DFT results

We ran rev-vdW-DF2 on the reaction Ru(Me-amd)2* + O* → Ru(Me-amd)* + CH3NC(CH3)(O)NCH3* on Ru(10-11) (Me-amd: N,N'-dimethylacetamidinate) (remark: this method puts whole depositions too far uphill) and found that its energy of reaction with all species adsorbed separately is 1.27 eV.
When AlCl* + H* → Al* + HCl* on the Mo(110) surface is calculated with r2SCAN+rVV10//rev-vdW-DF2 (remark: this method puts whole depositions too far uphill), the energy of reaction with all species adsorbed separately is 2.33 eV.
We ran r2SCAN+rVV10 on the reaction [C4H10O2Si]H* + Ru(EtCp)2 → [C4H10O2Si]Ru(EtCp)* + EtCpH (Ru(EtCp)2 = bis(ethylcyclopentadienyl)ruthenium) at a full inhibitor layer of butyltrihydroxysilane (bound by Si(nBu)(OH)3 + H* → SiC4H11O2* + H2O; 2.8 per nm²), less one molecule per cell, on non-crystalline SiO2 with 4.1 surface OH groups per square nanometer (1.45 nm² cell) (remark: not checked against measurements; one patch of a glass that a learned potential made; the slab has a lower form) and found that its reaction energy from the separated reactants to the adsorbed products is 0.09 eV.